First-principles data

Crystal & Space group & Functional & Remark & Result \\
\hline
In2TeSe & R3m & r2SCAN+D3(BJ) & - & formation energy from the elements -0.54 eV per atom \\
MoVS$_4$ & P$\bar{6}$m2 & rev-vdW-DF2 & - & unit-cell parameter a 3.164 angstrom; c-axis length 12.07 angstrom \\
Sn$_2$GeSeTe$_2$ & P3m1 & DFT-PBEsol & - & lowest optical-branch frequency at the BZ center (negative for an imaginary mode) 47.96 cm-1 \\
NbWS$_2$Te$_2$ & P3m1 & rev-vdW-DF2 & doubtful & electronic DOS in a window of about ±0.4 eV centered on the Fermi energy 0.457 states/eV per atom \\